DFT results

## elementary step SiO* + * → O* + Si* on Ru(0001) with 15.7 Si/nm² pre-adsorbed, 1.02 nm² surface supercell
harmonic transition-state theory on rev-vdW-DF2 results
remark: this method missed its lab check on clean surfaces' barriers; the layer is metastable; a lower path, on which other bonds change too, may exist; no saddle was found on the path
log10 of the forward rate coefficient in s⁻¹ at 200 °C: 4.3
log10 of the forward rate coefficient in s⁻¹ at 300 °C: 6.0
log10 of the forward rate coefficient in s⁻¹ at 400 °C: 7.2
log10 of the reverse rate constant in s⁻¹ at 300 °C, per site at unit coverages: 8.4
reactive sticking coefficient at 300 °C (log10): 0.0

## step N2H4* + O* → NH2NH* + OH* on Mo(110) with a preadsorbed O coverage of 10.7 nm⁻², 1.12 nm² surface supercell
harmonic transition-state theory on RPBE//rev-vdW-DF2 results
remark: the layer has a lower arrangement that the search missed; the layer rearranges into a higher form than its reference, and a lower one may exist
lg(k_f/s⁻¹) at 200 °C, site-normalised, unit coverages: -3.1
lg(k_f/s⁻¹) at 300 °C, site-normalised, unit coverages: -0.4
lg(k_f/s⁻¹) at 400 °C, site-normalised, unit coverages: 1.6
log10 of the reverse rate constant in s⁻¹ at 300 °C, per site at unit coverages: -1.2